r²SCAN+rVV10 gives P63/mmc NbSe2(0001) on Pm-3m CsHgF3(110) a shortest nearest-neighbor distance across the interface of 2.76 Å and an interface dipole barrier of -0.0904 eV.
r²SCAN+rVV10 predicts that Zr2InN(0001) on Ba2PbO4(001) has a shortest nearest-neighbor distance across the interface of 1.92 Å and an interface dipole barrier of 2.30 eV.
r²SCAN+rVV10 gives Al(100) on Cu3NbS4(100) a shortest nearest-neighbor distance across the interface of 2.48 Å.
r²SCAN+rVV10 gives Au(111) on Ba3P2O8(0001) a shortest nearest-neighbor distance across the interface of 3.32 Å and an interface dipole barrier of 1.35 eV.
r²SCAN+rVV10 gives TiB2(0001) on GeF2(101) a shortest nearest-neighbor distance across the interface of 2.03 Å and an interface dipole barrier of -0.279 eV.
r²SCAN+rVV10 gives P63/mmc C(0001) on P21/c CaTiSiO5(100) a shortest nearest-neighbor distance across the interface of 2.88 Å and an interface dipole barrier of -0.232 eV.
r²SCAN+rVV10 predicts that t-HfO2(001) on MgAl2O4(100) has a shortest nearest-neighbor distance across the interface of 1.80 Å.
r²SCAN+rVV10 gives Fe(110) on Cr3C2(001), lattice match 2 a shortest nearest-neighbor distance across the interface of 2.20 Å.
r²SCAN+rVV10 predicts that La4Ti3O12(10-14) on cubic C(100) has a shortest nearest-neighbor distance across the interface of 1.25 Å.
r²SCAN+rVV10 predicts that Mg(0001) on NaErS2(10-14) has a shortest nearest-neighbor distance across the interface of 2.61 Å and an interface dipole barrier of 0.672 eV.
r²SCAN+rVV10 gives t-HfO2(101) on cubic C(110), lattice match 2 a shortest nearest-neighbor distance across the interface of 1.40 Å.
r²SCAN+rVV10 predicts that Ta(110) on Ge(110) has a shortest nearest-neighbor distance across the interface of 2.53 Å and an interface dipole barrier of 0.322 eV.